1. Ti$_{2}$MoRu (space group Fm$\bar{3}$m, #225): r2SCAN softest optical mode frequency at q = 0 (negative if unstable) 180.3 cm^-1
2. Hf$_{2}$N$_{2}$Se (space group P6$_{3}$/mmc, #194): LDA bulk modulus B 183 GPa